Crystal  System  Functional  avg. Bader charge (3 Ga sites, 2.9 Å from defect center) [e]  avg. Bader charge (3 As sites, 3.0 Å from defect center) [e]  avg. Bader charge (2 As sites, 4.0 Å from defect center) [e]  avg. Bader charge (2 Ga sites, 5.0 Å from defect center) [e]  avg. Bader charge (3 As sites, 5.1 Å from defect center) [e]  avg. Bader charge (3 Ga sites, 5.1 Å from defect center) [e]
zinc-blende GaAs  complex formed by Be incorporated on the Ga sublattice and O incorporated on the As sublattice, charge state 0  r2SCAN meta-GGA  0.91  -1.02  -0.67  0.66  -0.67  0.66